DFT results

With PBEsol, we obtain for the (111) surface of cuprite (cuprous oxide) (thickness t = 7.3 Å) an electron affinity of 4.3 eV. In the lab, Cu2O (Pn-3m) shows an electron affinity of 3.1 eV (approximate value).